Simulation summary

When AlZrC2 (space group R-3m, rhombohedral) is calculated with PBEsol, the density is 5.224 g/cm³, the mean distance to the nearest neighbour is 2.229 Å, the lattice constant a is 3.243 Å, the lattice constant c is 14.89 Å and the mean distance from the Al site to its 6 nearest neighbours is 2.211 Å.
We ran PBEsol on NiAs-type PtSb (space group P63/mmc, hexagonal) and found that its density of states within about 0.2 eV of the Fermi level is 0.443 states/eV per atom, its mean Fermi velocity is 8.053 10⁵ m/s, its shear modulus (Hill average) is 35.25 GPa, its Young's modulus (Hill average) is 97.64 GPa, its elastic constant C11 is 180.8 GPa and its elastic constant C12 is 121.9 GPa.